Ca9In4 (I4/m) was studied in PET-OMat-S (machine-learned potential), where its lowest zone-center optical phonon frequency (negative if imaginary) equals 45.65 cm⁻¹.